Calculated properties

FeCoB2 in Pmn21, -1.5% biaxial strain in the (010) plane by r²SCAN -> DOS within ~0.2 eV of E_F 0.418 states/eV per atom, DOS spin polarization near E_F -48.34 %, largest single-site spin moment (m_max) 1.825 Bohr magnetons, strain energy 4.347 meV/atom, mean biaxial stress (tension positive) -6.518 GPa
NbMoN₂ in No. 164, +1% biaxial strain in the (11-20) plane by WC -> DOS within ~0.2 eV of E_F 0.407 states/eV per atom
AgIn in Pm-3m by PBE+D3 -> DOS within ~0.2 eV of E_F 0.386 states/eV per atom, Fermi velocity averaged over the Fermi surface 12.22 10⁵ m/s
PdCu₃As₂ in No. 115 by RPBE -> DOS within ~0.2 eV of E_F 0.343 states/eV per atom